Simulation summary

Task: estimate the scalar-relativistic ωB97M-V result for an isolated pair of neutral Ga and Hg atoms (lowest electronic state found, relative to the separate atoms) (remark: not checked against measurements).
Answer: pair potential V(r) at r = 0.8 Å 525.5 eV, pair potential V(r) at r = 0.9 Å 326.6 eV, pair potential V(r) at r = 1 Å 207.9 eV, pair potential V(r) at r = 1.1 Å 131.9 eV, pair potential V(r) at r = 1.2 Å 84.30 eV and pair potential V(r) at r = 1.3 Å 54.08 eV

Q: What does scalar-relativistic MP2 give for a single gas-phase pair of neutral Na and Ba atoms (most stable electronic state found, E = 0 for the dissociated atoms) (remark: not checked against measurements)?
A: The pair potential V(r) at r = 1.8 Å is 9.087 eV, the pair potential V(r) at r = 2.8 Å is 1.037 eV, the pair potential V(r) at r = 3 Å is 0.605 eV, the pair potential V(r) at r = 3.25 Å is 0.274 eV and the pair potential V(r) at r = 3.5 Å is 0.103 eV.

Task: estimate the scalar-relativistic ωB97M-V result for a single gas-phase pair of neutral Cd and Te atoms (most stable electronic state found, E = 0 for the dissociated atoms) (remark: not checked against measurements).
Answer: pair potential V(r) at r = 1.4 Å 48.74 eV, pair potential V(r) at r = 1.5 Å 31.75 eV, pair potential V(r) at r = 1.6 Å 20.61 eV, pair potential V(r) at r = 1.8 Å 8.249 eV, pair potential V(r) at r = 2 Å 2.706 eV and pair potential V(r) at r = 2.2 Å 0.345 eV

Task: estimate the scalar-relativistic LDA result for a single gas-phase pair of neutral C and Kr atoms (most stable electronic state found, E = 0 for the dissociated atoms) (remark: not checked against measurements).
Answer: pair potential V(r) at r = 1.5 Å 3.262 eV, pair potential V(r) at r = 1.6 Å 1.777 eV, pair potential V(r) at r = 1.8 Å 0.254 eV, pair potential V(r) at r = 2 Å -0.326 eV, pair potential V(r) at r = 2.2 Å -0.493 eV and pair potential V(r) at r = 2.4 Å -0.478 eV

Task: estimate the scalar-relativistic r²SCAN result for a single gas-phase pair of neutral Ni and Xe atoms (most stable electronic state found, E = 0 for the dissociated atoms) (remark: not checked against measurements).
Answer: pair potential V(r) at r = 1.3 Å 38.96 eV, pair potential V(r) at r = 1.4 Å 24.82 eV, pair potential V(r) at r = 1.5 Å 15.71 eV, pair potential V(r) at r = 1.6 Å 9.818 eV, pair potential V(r) at r = 1.8 Å 3.649 eV and pair potential V(r) at r = 2 Å 1.353 eV

Q: What does scalar-relativistic ωB97M-V give for a single gas-phase pair of neutral Sn and Hf atoms (most stable electronic state found, E = 0 for the dissociated atoms) (remark: not checked against measurements; lacks spin-orbit coupling, which matters here)?
A: The pair potential V(r) at r = 1.1 Å is 177.8 eV, the pair potential V(r) at r = 1.2 Å is 117.7 eV, the pair potential V(r) at r = 1.3 Å is 78.41 eV, the pair potential V(r) at r = 1.4 Å is 52.15 eV, the pair potential V(r) at r = 1.5 Å is 34.50 eV and the pair potential V(r) at r = 1.6 Å is 22.54 eV.

Task: estimate the scalar-relativistic CCSD(T) result for a single gas-phase pair of neutral Rb and Cs atoms (most stable electronic state found, E = 0 for the dissociated atoms) (remark: not checked against measurements).
Answer: pair potential V(r) at r = 1.5 Å 54.21 eV, pair potential V(r) at r = 1.6 Å 39.65 eV, pair potential V(r) at r = 1.8 Å 21.63 eV, pair potential V(r) at r = 2 Å 11.93 eV, pair potential V(r) at r = 2.2 Å 6.570 eV and pair potential V(r) at r = 2.4 Å 3.609 eV

Q: What does scalar-relativistic Hartree-Fock give for a single gas-phase pair of neutral Ti and Zn atoms (most stable electronic state found, E = 0 for the dissociated atoms) (remark: not checked against measurements)?
A: The pair potential V(r) at r = 1.1 Å is 59.88 eV, the pair potential V(r) at r = 1.2 Å is 40.71 eV, the pair potential V(r) at r = 1.3 Å is 28.10 eV, the pair potential V(r) at r = 1.4 Å is 19.72 eV, the pair potential V(r) at r = 1.5 Å is 14.16 eV and the pair potential V(r) at r = 1.6 Å is 10.36 eV.

Q: What does scalar-relativistic LDA give for an isolated pair of neutral Al and Xe atoms (lowest electronic state found, relative to the separate atoms) (remark: not checked against measurements)?
A: The pair potential V(r) at r = 1.2 Å is 65.92 eV, the pair potential V(r) at r = 1.3 Å is 47.42 eV, the pair potential V(r) at r = 1.4 Å is 33.97 eV, the pair potential V(r) at r = 1.5 Å is 24.18 eV, the pair potential V(r) at r = 1.6 Å is 17.11 eV and the pair potential V(r) at r = 1.8 Å is 8.479 eV.

Task: estimate the scalar-relativistic LDA result for a single gas-phase pair of neutral Zn and Rh atoms (most stable electronic state found, E = 0 for the dissociated atoms) (remark: not checked against measurements).
Answer: pair potential V(r) at r = 2.2 Å -1.969 eV

Q: What does scalar-relativistic LDA give for an isolated pair of neutral In and Sn atoms (lowest electronic state found, relative to the separate atoms) (remark: not checked against measurements)?
A: The pair potential V(r) at r = 0.8 Å is 682.4 eV, the pair potential V(r) at r = 0.9 Å is 433.3 eV, the pair potential V(r) at r = 1 Å is 278.3 eV, the pair potential V(r) at r = 1.1 Å is 178.2 eV, the pair potential V(r) at r = 1.2 Å is 113.8 eV and the pair potential V(r) at r = 1.3 Å is 72.60 eV.

Q: What does scalar-relativistic PBE0 give for an isolated pair of neutral Cl and Sb atoms (lowest electronic state found, relative to the separate atoms) (remark: not checked against measurements)?
A: The pair potential V(r) at r = 0.25 Å is 9071.2 eV, the pair potential V(r) at r = 0.3 Å is 6058.7 eV, the pair potential V(r) at r = 0.35 Å is 4120.4 eV, the pair potential V(r) at r = 0.4 Å is 2892.1 eV, the pair potential V(r) at r = 0.45 Å is 2099.8 eV and the pair potential V(r) at r = 0.5 Å is 1569.1 eV.